Simulation summary

compound, symmetry, system, method, electronic DOS in a window of about ±0.4 eV centered on the Fermi energy [states/eV per atom]
cubic Ni₄RhTa, #216, "neutral Ta-on-Ni antisite, 24-atom cell", DFT-HSE06, 0.499